| compound | system | method | remark | H binding energy, EF at the valence band top of GaN, reference interstitial H 5.3 Å into GaN, positive when bound [eV] | energy to release H into an interstitial site 5.3 Å into GaN, Fermi level mid-gap in GaN [eV] | hydrogen binding energy (> 0 if bound) relative to the interstitial 5.3 Å within GaN, EF at the CBM of GaN [eV] |
|---|---|---|---|---|---|---|
| C on N's site with added H near the interface of pseudomorphic Al0.25Ga0.75N on GaN(0001) | interface 1 (Al0.25Ga0.75N on Ga-polar GaN(0001)), 4.2 Å into the GaN | HSE06 | one site in one model; not checked against measurements | 0.24 | 1.18 | 0.50 |